Simulation summary

We ran r²SCAN on Hf2Sb [I4/mmm, No. 139] and found that its density ρ is 12.10 g/cm3, its ΔE vs. competing phases is 24 meV per atom, its cohesive energy (E_coh) is 5.59 eV atom⁻¹ and its D(E_F) is 0.59 per eV per atom.
We ran r2SCAN+rVV10 on Ga8O11F2 [C2/m, No. 12] and found that its density ρ is 5.26 g/cm3, its ΔE vs. competing phases is 50 meV per atom and its cohesive energy (E_coh) is 4.89 eV atom⁻¹.
When Cs3Ta8Te4Se6S6 [P-6m2, No. 187] is calculated with r²SCAN, the density ρ is 6.50 g/cm3, the ΔE vs. competing phases is 5 meV per atom, the cohesive energy (E_coh) is 5.08 eV atom⁻¹ and the D(E_F) is 0.31 per eV per atom.
When SrTa2O6 [P4/mmm, No. 123] is calculated with r²SCAN, the density ρ is 7.35 g/cm3, the ΔE vs. competing phases is 27 meV per atom and the cohesive energy (E_coh) is 7.13 eV atom⁻¹.
When chalcopyrite BeSiAs2 is calculated with r²SCAN, the density ρ is 4.09 g/cm3, the ΔE vs. competing phases is -116 meV per atom and the cohesive energy (E_coh) is 3.84 eV atom⁻¹.
We ran r2SCAN+rVV10 on BaPtIn [Pnma, No. 62] and found that its density ρ is 9.48 g/cm3, its ΔE vs. competing phases is 2 meV per atom, its cohesive energy (E_coh) is 4.47 eV atom⁻¹ and its D(E_F) is 0.62 per eV per atom.
We ran r2SCAN+rVV10 on α-SnS [Pnma] and found that its density ρ is 5.10 g/cm3 and its cohesive energy (E_coh) is 3.79 eV atom⁻¹. When it is measured, the density is 5.08 g/cm³ (orthorhombic) and the cohesive energy is 682 kJ/mol, or 3.53 eV per atom (heats of formation).
When La7Ni17 [C2, No. 5] is calculated with r²SCAN, the density ρ is 8.59 g/cm3, the ΔE vs. competing phases is 39 meV per atom, the cohesive energy (E_coh) is 4.68 eV atom⁻¹ and the D(E_F) is 0.61 per eV per atom.
When monoclinic Na3ScF6 is calculated with r2SCAN+rVV10, the density ρ is 2.99 g/cm3, the ΔE vs. competing phases is -15 meV per atom and the cohesive energy (E_coh) is 4.84 eV atom⁻¹. Measurements on it find a density of 2.87 g/cm³ (β, X-ray density, X-ray diffraction).
We ran r2SCAN+rVV10 on CsSm2CuSe4 [Cmcm, No. 63] and found that its density ρ is 6.02 g/cm3 and its ΔE vs. competing phases is -17 meV per atom.
We ran r2SCAN+rVV10 on ScHf3P2S4 [R-3m, No. 166] and found that its density ρ is 6.20 g/cm3, its ΔE vs. competing phases is 52 meV per atom, its cohesive energy (E_coh) is 6.07 eV atom⁻¹ and its D(E_F) is 0.18 per eV per atom.
We ran r²SCAN on magnesiochromite (MgCr2O4) and found that its density ρ is 4.42 g/cm3, its ΔE vs. competing phases is -48 meV per atom and its cohesive energy (E_coh) is 5.50 eV atom⁻¹. As measured, MgCr2O4 (Fd-3m) has a density of 4.415 g/cm³ (magnesiochromite, X-ray density).
When rock-salt RaO is calculated with r²SCAN, the density ρ is 8.54 g/cm3, the ΔE vs. competing phases is -548 meV per atom and the cohesive energy (E_coh) is 4.68 eV atom⁻¹.
We ran r²SCAN on CsRb2 [Fd-3m, No. 227] and found that its density ρ is 1.57 g/cm3, its ΔE vs. competing phases is 13 meV per atom, its cohesive energy (E_coh) is 0.72 eV atom⁻¹ and its D(E_F) is 0.87 per eV per atom.
When Pd3Au3Zn2Al4 [P-3m1, No. 164] is calculated with r²SCAN, the density ρ is 10.65 g/cm3, the ΔE vs. competing phases is 59 meV per atom, the cohesive energy (E_coh) is 3.87 eV atom⁻¹ and the D(E_F) is 0.23 per eV per atom.
When Cs3ScTe3 [C2/m, No. 12] is calculated with r2SCAN+rVV10, the density ρ is 4.03 g/cm3, the ΔE vs. competing phases is -9 meV per atom and the cohesive energy (E_coh) is 3.41 eV atom⁻¹.